First-principles data

GaAl3Fe2 [#5], -1% biaxial strain in the (001) plane | r²SCAN (remark: without LO-TO splitting) | highest Γ-point phonon frequency: 499 1/cm
BiCd2SbO6 [#148] | GGA-PBEsol | Debye temperature from elastic constants: 361.5 K
ZnBeI4 [#23] | DFT-LDA (remark: doubtful) | m_h* (harmonic average over directions): 0.833 m0
RhSn2 [Fm-3m], +2% biaxial strain in the (001) plane, other dimensions held | GGA-PBEsol | average DOS within approximately ±0.2 eV of the Fermi level: 0.411 states/eV per atom | ⟨v_F⟩: 8.000 10⁵ m/s | E_strain: 12.46 meV/atom | average in-plane stress (tensile positive): 4.566 GPa
AgSbSn [#38] | GGA-PBEsol | lowest zone-centre optic mode frequency (negative when imaginary): 38.93 1/cm
Nb4Hf [#166] | r²SCAN | volume per atom: 18.7 A^3/atom
Hf2Pb3O7 [#139] | SevenNet-0 (machine-learned potential) | formation energy per atom: -2.30 eV per atom
Ni4PdMn [#216] | PBEsol+SOC | magnetization M: 0.87 Bohr magnetons per atom
Al2TlIn2Sb5 [#44], at 1.5 GPa | r2SCAN0 | calculated band-gap energy: 1.42 eV
CuCsC2 [#131], +1.5% uniaxial strain along [110], other dimensions held | r²SCAN | lowest zone-centre optic mode frequency (negative when imaginary): 29.34 1/cm | average high-frequency dielectric constant: 3.460 | n_∞ (orientational average): 1.860
Al4NP2As [#25], -1% uniaxial strain along [001] | r²SCAN | lowest zone-centre optic mode frequency (negative when imaginary): 103.2 1/cm
Zn4CuPdLa2 [#38] | HSE | average DOS within approximately ±0.2 eV of the Fermi level: 0.328 states/eV per atom
Zn7Se2Te5 [#12] | GGA-PBEsol | average DOS within approximately ±0.4 eV of the Fermi level: 0.225 states/eV per atom
PdAl2 [I4/mmm] | GGA-PBEsol | formation energy per atom: -0.60 eV per atom
TiIn2CaO6 [#146] | rev-vdW-DF2 | calculated min. direct gap: 2.818 eV
CuPdScGe2 [#119], -1.2% biaxial strain in the (001) plane | HSE | volume per atom: 16.3 A^3/atom